{"formula": "amorphous SiO2 surface bearing 1.4 free OH groups per square nanometer", "case": "etch step (*O)SiF3 + HF(g) + H2O(g) → *OH + H2O(g) + SiF4(g) (HF breaking the last Si-O back bond, with H2O as the proton's relay; once the site has reacted with 2 HF), initial d(Si-F) = 1.56, 1.57, 1.58 Å and d(Si-O) = 1.59 Å at the reacting Si, 1.59 Å bond broken, cell area 1.45 nm²", "xc": "HSE06-D3(BJ)//r²SCAN+rVV10 with a ωB97M-V cluster correction", "remark": "r2SCAN+rVV10 missed its lab check on barriers; a higher saddle may lie on the way; one patch of a glass that a learned potential made; one site of one small amorphous model; the saddle covers only a later part of the step; the surface is metastable, as it has a lower form", "transition-state energy (relative to the separated reactants) [eV]": -0.48}